{"compound": "V_O+S near the interface of Al₂O₃ and As-terminated In₀.₅Ga₀.₅As(001)", "system": "1.0 Å deep in a-Al₂O₃ from interface 1 (top As-terminated (001) surface of In₀.₅Ga₀.₅As)", "method": "DFT-HSE06", "remark": "one site in one model; shallow levels aren't counted", "stable charge across the gap of In0.5Ga0.5As [e]": 0.00}
{"compound": "As vacancy in the interfacial region of pseudomorphic In₀.₅Ga₀.₅As on InP(001)", "system": "9.6 Å into In₀.₅Ga₀.₅As from interface 2, local environment 2 Ga + 2 In", "method": "DFT-r2SCAN", "remark": "one site in one model; shallow levels aren't counted", "stable charge across the gap of In0.5Ga0.5As [e]": 1}